Formula & Space group & Theory & Remark & E_f [eV per atom] \\
\hline
As₆BaSr₈ & R3̄, rhombohedral & SCAN+rVV10 & doubtful: it includes the strain energy of another functional's geometry & -1.3 \\
AlGaPd & I4mm, tetragonal & r²SCAN & - & -0.5 \\
Co₃Ga₄Ir & Pmmm, orthorhombic & r²SCAN & - & -0.2 \\
CNSiTi₄ & Cmc2₁, orthorhombic & PET-OMAD-S (machine-learned potential) & - & -1.2 \\
Y3LuCu4C4 & I-42m & GGA-PBEsol & - & -0.2 \\
Ti2WAl9 & Fmmm & LDA & - & -0.4 \\
BaCd₂Cs₂S₄ & C2/m, monoclinic & r²SCAN & - & -1.4 \\
InS₃Y₄ & I4/mmm, tetragonal & WC & doubtful: it includes the strain energy of another functional's geometry & -1.7 \\